compound	space group	system	theory	result	lab value
Sr<sub>2</sub>Rh<sub>3</sub>As (strontium rhodium arsenide)	#166	-	r2SCAN	crystallographic density D<sub>x</sub> 8.20 g/cc; energy above the convex hull of competing phases 44 meV atom⁻¹; cohesive energy E<sub>c</sub> 4.39 eV/atom; electronic DOS g(E<sub>F</sub>) 0.45 per eV per atom	-
rhombohedral CuI	#166	-	rev-vdW-DF2	crystallographic density D<sub>x</sub> 5.97 g/cc	CuI (marshite, F-43m): density 5.71 g/cm³ (X-ray density from cell)
BaPdSb	P-6m2	-	r2SCAN	crystallographic density D<sub>x</sub> 6.70 g/cc; energy above the convex hull of competing phases -33 meV atom⁻¹; cohesive energy E<sub>c</sub> 3.93 eV/atom; electronic DOS g(E<sub>F</sub>) 0.54 per eV per atom	-
GeIr<sub>2</sub>Se<sub>2</sub>S	#4	-	r2SCAN+rVV10	crystallographic density D<sub>x</sub> 10.48 g/cc; energy above the convex hull of competing phases 52 meV atom⁻¹; cohesive energy E<sub>c</sub> 5.08 eV/atom; electronic DOS g(E<sub>F</sub>) 0.06 per eV per atom	-
CaOsBeH<sub>6</sub> (calcium osmium beryllium hydride)	#156	-	PBE	crystallographic density D<sub>x</sub> 4.10 g/cc; energy above the convex hull of competing phases 42 meV atom⁻¹; cohesive energy E<sub>c</sub> 3.37 eV/atom	-
NaGeP	#186	-	r2SCAN	crystallographic density D<sub>x</sub> 3.26 g/cc; energy above the convex hull of competing phases -23 meV atom⁻¹	-
wurtzite MgSe	-	-	r2SCAN+rVV10	crystallographic density D<sub>x</sub> 3.29 g/cc; energy above the convex hull of competing phases 19 meV atom⁻¹; cohesive energy E<sub>c</sub> 3.71 eV/atom	MgSe (phase not stated): cohesive energy 662 kJ/mol, or 3.43 eV per atom (heats of formation); MgSe (rock salt, Fm-3m): density 4.21 g/cm³
NaSc4Se5	Immm	-	r2SCAN+rVV10	crystallographic density D<sub>x</sub> 4.79 g/cc; energy above the convex hull of competing phases 26 meV atom⁻¹; cohesive energy E<sub>c</sub> 4.98 eV/atom; electronic DOS g(E<sub>F</sub>) 0.43 per eV per atom	-
1T-ZrS2	P-3m1	-	r2SCAN	crystallographic density D<sub>x</sub> 3.59 g/cc; energy above the convex hull of competing phases -62 meV atom⁻¹; cohesive energy E<sub>c</sub> 5.66 eV/atom	density 3.82 g/cm³ (hexagonal, theoretical density), cohesive energy 5.98 eV per atom (heats of formation)
Mg<sub>2</sub>Rh<sub>4</sub>TlSn intermetallic	#141	-	r2SCAN	crystallographic density D<sub>x</sub> 10.29 g/cc; energy above the convex hull of competing phases -4 meV atom⁻¹; cohesive energy E<sub>c</sub> 4.32 eV/atom; electronic DOS g(E<sub>F</sub>) 0.18 per eV per atom	-
SrMg<sub>8</sub>Pt intermetallic	#83	-	r2SCAN	crystallographic density D<sub>x</sub> 3.38 g/cc; energy above the convex hull of competing phases 150 meV atom⁻¹; cohesive energy E<sub>c</sub> 2.26 eV/atom; electronic DOS g(E<sub>F</sub>) 0.46 per eV per atom	-
Li<sub>3</sub>AgCr<sub>2</sub>O<sub>8</sub> (lithium silver chromium oxide)	#147	ISPIN = 1	r2SCAN	crystallographic density D<sub>x</sub> 3.74 g/cc; cohesive energy E<sub>c</sub> 4.52 eV/atom	-